Calculated properties

MgIr2Al (space group P4/mmm); r²SCAN; mean atomic volume 14.0 Å3/atom